Computed values

LDA run on Li2MoOF5 (Cm), neutral Mo-on-Li antisite, 27-atom cell finished: net magnetic moment of the simulation cell (spin only) = 5.992 Bohr magnetons, largest single-site spin moment (m_max) = 2.086 Bohr magnetons
PET-OMat-S (machine-learned potential) run on BPSe4 (I-4), (100) surface, 8.4 Å film finished: E_surf = 0.4 J m⁻²
HSE06 run on LaPt4Ni (P-31m), Ir substituting for Pt (6-fold site), 1 in 24 finished: substitutional energy = 1.0 eV
BEEF-vdW run on orthorhombic ordered Mg0.75Cd0.25O (Pmn2_1), Cd-site Hg, 1 in 4 (remark: doubtful: it includes the strain energy of another functional's geometry) finished: substitutional energy = 1.8 eV
HSE06 run on HfTi2C2N (I4mm), (110) surface, 4.4 Å film finished: electronic density of states near the Fermi level (within about 0.2 eV) = 0.202 states/eV per atom
r2SCAN run on tetragonal Ti2Fe(0 0 1) slab (I4/mmm), 9.4 Å film (remark: doubtful) finished: electronic density of states near the Fermi level (within about 0.2 eV) = 0.807 states/eV per atom, largest single-site spin moment (m_max) = 1.503 Bohr magnetons
HSE06 run on monoclinic Hf2Zr5C3N4 (Cm), neutral vacancy on the N sublattice (site 4 of 4), 42-atom cell, from the pure elements (remark: doubtful: it includes the strain energy of another functional's geometry) finished: formation energy = 3.0 eV
LDA run on Li5NBr2 (Immm), (010) surface, 14.9 Å film finished: conduction band minimum below the vacuum level = 2.0 eV
HSE06 run on Ac2S2Te (P-3m1), (10-11) surface, 11.1 Å film finished: E_surf = 0.9 J m⁻²
r2SCAN run on trigonal La3CuAl3Si2 (P31m) finished: a-axis length = 7.240 Å, unit cell dimension c = 4.391 Å
MACE-MPA-0 (machine-learned potential) run on orthorhombic Zn3Cd2S3Se2 (Immm) finished: highest phonon frequency at q = 0 for the cell used in the calculation = 259.0 cm⁻¹
PBEsol+DMFT run on tetragonal HfTiFe2Ir2Ga2 (P-4m2) finished: largest paramagnetic-state d-shell local moment at long times = 0.171 Bohr magnetons, maximum equal-time d-shell moment = 1.680 Bohr magnetons, quasiparticle mass enhancement = 1.415